SiFCH₃* dissociation to SiCH₃* + F* at the (111) surface of iridium by optB88-vdW//rev-vdW-DF2 (remark: the same calculation in rev-vdW-DF2 missed its lab check) => E$_{TS}$ − E$_{IS}$, with the adsorbed reactant as initial state 1.11 eV
the reaction C2H5* → C2H4* + H* on Si-terminated IrSi(011) (axes b < a < c) by rev-vdW-DF2 (remark: this method missed its lab check) => E$_{TS}$ − E$_{IS}$, with the adsorbed reactant as initial state 1.30 eV
CH$_{3}$CH(CH$_{2}$)CH$_{3}$* → CH$_{3}$C(CH$_{2}$)CH$_{3}$* + H* on Al/Ni-terminated NiAl(110) by optB88-vdW//rev-vdW-DF2 (remark: the same calculation in rev-vdW-DF2 missed its lab check) => E$_{TS}$ − E$_{IS}$, with the adsorbed reactant as initial state 0.66 eV
Ti(NH$_{3}$)Br$_{3}$* → Ti(NH$_{3}$)Br$_{2}$* + Br* on N/Ti-terminated TiN(100) by optB88-vdW//rev-vdW-DF2 (remark: the same calculation in rev-vdW-DF2 missed its lab check) => E$_{TS}$ − E$_{IS}$, with the adsorbed reactant as initial state 0.77 eV
splitting of surface-bound C$_{2}$H$_{4}$ into 2 surface-bound CH$_{2}$ fragments on silicon-terminated Mo$_{5}$Si$_{3}$(110) by r²SCAN+rVV10//rev-vdW-DF2 (remark: the same calculation in rev-vdW-DF2 missed its lab check) => E$_{TS}$ − E$_{IS}$, with the adsorbed reactant as initial state 1.55 eV, TS energy vs. gas-phase reactant -0.07 eV
N(CH$_{3}$)$_{2}$* → CH$_{3}$NCH$_{2}$* + H* on the Si-terminated NiSi$_{2}$(111) surface by rev-vdW-DF2 (remark: this method missed its lab check) => E$_{TS}$ − E$_{IS}$, with the adsorbed reactant as initial state 0.97 eV
BCl$_{2}$(ads) → BCl(ads) + Cl(ads) on the Rh(111) surface by rev-vdW-DF2 (remark: this method missed its lab check) => E$_{TS}$ − E$_{IS}$, with the adsorbed reactant as initial state 0.19 eV
F atom transfer from adsorbed CCCC(CF)O to the Al-terminated θ-CuAl$_{2}$(001) surface, leaving CCCC(C)O* by RPBE//rev-vdW-DF2 (remark: the surface itself rearranges) => E$_{TS}$ − E$_{IS}$, with the adsorbed reactant as initial state 0.04 eV
IrCl(CO)$_{2}$* → Ir(CO)$_{2}$* + Cl* on Al/Ir-terminated IrAl(110) by RPBE//rev-vdW-DF2 => E$_{TS}$ − E$_{IS}$, with the adsorbed reactant as initial state 0.45 eV
reaction Mo((CH3)3CN)2* → Mo(CH3C(CH2)(CH3)N)((CH3)3CN)* + H* on Si-terminated Mo3Si(110) by optB88-vdW//rev-vdW-DF2 (remark: the same calculation in rev-vdW-DF2 missed its lab check) => E$_{TS}$ − E$_{IS}$, with the adsorbed reactant as initial state 1.11 eV
CH$_{3}$CHCHC* → CH$_{2}$CHCHC* + H* on the Si-terminated CoSi$_{2}$(111) surface by optB88-vdW//rev-vdW-DF2 (remark: the same calculation in rev-vdW-DF2 missed its lab check) => E$_{TS}$ − E$_{IS}$, with the adsorbed reactant as initial state 1.24 eV
scission of surface-bound CHCHCCHCH into surface-bound CHCHCCH and CH on Cu(111) by rev-vdW-DF2 (remark: this method missed its lab check) => E$_{TS}$ − E$_{IS}$, with the adsorbed reactant as initial state 2.09 eV
the reaction CH3NH2* → CH3* + NH2* on Mo(111) by rev-vdW-DF2 (remark: this method missed its lab check) => E$_{TS}$ − E$_{IS}$, with the adsorbed reactant as initial state 1.53 eV, TS energy vs. gas-phase reactant 0.27 eV
the reaction CH2C(C)C(C)CH2O* → CH2C(C)C(C)CHO* + H* on Ru(0001) by optB88-vdW//rev-vdW-DF2 (remark: the same calculation in rev-vdW-DF2 missed its lab check) => E$_{TS}$ − E$_{IS}$, with the adsorbed reactant as initial state 1.00 eV
elementary step Ta(NH$_{3}$)* → Ta(NH$_{2}$)* + H* on the N-terminated (10$\bar{1}$1) surface of ε-phase TaN by rev-vdW-DF2 (remark: this method missed its lab check; the barrier may be too low, as DFT didn't follow the whole path) => E$_{TS}$ − E$_{IS}$, with the adsorbed reactant as initial state 0.34 eV
HN(CH$_{3}$)$_{2}$(a) → N(CH$_{3}$)$_{2}$(a) + H(a) on the Si-terminated (111) face of TiSi$_{2}$, Strukturbericht C54 by optB88-vdW//rev-vdW-DF2 (remark: the same calculation in rev-vdW-DF2 missed its lab check) => E$_{TS}$ − E$_{IS}$, with the adsorbed reactant as initial state 0.91 eV, TS energy vs. gas-phase reactant -0.09 eV